Computed values

## Li4CuNI2 [Immm]
DFT (PBEsol) results
remark: doubtful
orientationally averaged effective hole mass (harmonic average): 1.126 m_e

## Fr2NaH3 [I4/mmm]
DFT (PBEsol) results
orientationally averaged effective hole mass (harmonic average): 2.041 m_e
isotropic shear modulus μ (Hill approximation): 9.08 GPa
E_VRH: 20.98 GPa
stiffness matrix element C11: 19.14 GPa
stiffness matrix element C12: 5.87 GPa

## Ca3S2Te [P-3m1]
DFT-LDA results
orientationally averaged effective hole mass (harmonic average): 0.427 m_e

## BaCa2SrTaNbO9 [P3m1]
r2SCAN meta-GGA results
remark: doubtful
orientationally averaged effective hole mass (harmonic average): 1.962 m_e

## Cd3Hg3SeTe5 [Pmm2]
r²SCAN+D4 results
remark: doubtful: the gap is so narrow that the bands may be inverted
orientationally averaged effective hole mass (harmonic average): 0.071 m_e

## PrTeF [P4/nmm]
HSE06 hybrid DFT results
orientationally averaged effective hole mass (harmonic average): 0.370 m_e
largest single-site spin moment (m_max): 1.966 μ_B

## Ba2Sr2AsSe2I [P2/m]
r2SCAN meta-GGA results
orientationally averaged effective hole mass (harmonic average): 0.560 m_e
ω_max(Γ) of the simulation cell: 148.7 1/cm
mixing enthalpy with respect to P2/m Ba4AsSe2I and P2/m Sr4AsSe2I: 22.33 meV atom⁻¹

## SrCu2Te2 [I4/mmm]
r²SCAN+D3(BJ) results
orientationally averaged effective hole mass (harmonic average): 0.515 m_e

## ScGe2SbSe2S3 [Cm]
DFT (PBEsol) results
orientationally averaged effective hole mass (harmonic average): 0.174 m_e
ω_max(Γ) of the simulation cell: 282.1 1/cm

## Ba3MgO4 [Cmmm]
DFT-LDA results
orientationally averaged effective hole mass (harmonic average): 0.832 m_e

## LuIn2GaN4 [P3m1]
LAK results
orientationally averaged effective hole mass (harmonic average): 0.660 m_e

## NaNbO2 [R3m]
DFT (PBEsol) results
orientationally averaged effective hole mass (harmonic average): 0.665 m_e
isotropic shear modulus μ (Hill approximation): 97.28 GPa
E_VRH: 241.6 GPa
stiffness matrix element C11: 379.0 GPa
stiffness matrix element C12: 108.0 GPa

## Bi2H2ClI3 [P3m1]
DFT-LDA results
orientationally averaged effective hole mass (harmonic average): 0.149 m_e

## ScLiTe2 [R3m]
r2SCAN meta-GGA results
orientationally averaged effective hole mass (harmonic average): 0.308 m_e

## Sr5ZnO6 [C2/m]
r²SCAN+D3(BJ)-ATM results
remark: doubtful
orientationally averaged effective hole mass (harmonic average): 0.955 m_e

## LuSnSbTe4 [R3m]
r²SCAN+rVV10 results
remark: doubtful
orientationally averaged effective hole mass (harmonic average): 0.485 m_e

## CaAgGaTe3 [Cm]
HSE06 hybrid DFT results
remark: doubtful
orientationally averaged effective hole mass (harmonic average): 0.524 m_e

## K2LiScBr6 [I4/m]
r²SCAN+D3(BJ)-ATM results
remark: doubtful
orientationally averaged effective hole mass (harmonic average): 1.688 m_e

## CsKRb2Mg4Sb4 [I4mm]
r²SCAN+D3(BJ) results
orientationally averaged effective hole mass (harmonic average): 0.539 m_e
ω_max(Γ) of the simulation cell: 272.9 1/cm
mixing enthalpy with respect to P4mm CsRbMg2Sb2 and P4mm KRbMg2Sb2: 1.963 meV atom⁻¹

## lithium aluminum disulfide [P6_3/mmc]
mBEEF results
orientationally averaged effective hole mass (harmonic average): 0.812 m_e

## dicalcium silicate [Pbam]
DFT (PBEsol) results
orientationally averaged effective hole mass (harmonic average): 1.864 m_e
isotropic shear modulus μ (Hill approximation): 85.52 GPa
E_VRH: 215.4 GPa
νH: 0.259
polycrystalline longitudinal sound velocity: 8.399 km s⁻¹
measured: Ca2SiO4 (phase not stated): Young's modulus = 140 GPa

## BeCuAgSiS4 [I-4]
r2SCAN meta-GGA results
orientationally averaged effective hole mass (harmonic average): 0.614 m_e
ω_max(Γ) of the simulation cell: 566.4 1/cm
mixing enthalpy with respect to I-42m BeCu2SiS4 and I-42m BeAg2SiS4: 24.46 meV atom⁻¹

## Mg2ZnN2 [C2/m]
r2SCAN meta-GGA results
remark: doubtful
orientationally averaged effective hole mass (harmonic average): 1.592 m_e

## TaIrGe [F-43m]
DFT (PBEsol) results
orientationally averaged effective hole mass (harmonic average): 0.652 m_e
isotropic shear modulus μ (Hill approximation): 81.26 GPa
E_VRH: 216.7 GPa
stiffness matrix element C11: 295.1 GPa
stiffness matrix element C12: 177.9 GPa